First-principles data

clean Cu(111) surface after addition of 9.1 O/nm², recoil ejection of O from the surface, outward normal impulse on an outermost oxygen atom bound to the surface via 3 copper neighbors, recoil energy 6.88 eV, one trajectory in a 0.66 nm² simulation cell at 0 K / r²SCAN molecular dynamics / height gained by the oxygen atom after 6.1 fs 0.54 Å / height gained by the oxygen atom after 13.59 fs 1.06 Å / height gained by the oxygen atom after 24.32 fs 1.58 Å / height gained by the oxygen atom after 35.96 fs 2.02 Å / height gained by the oxygen atom after 53.2 fs 2.54 Å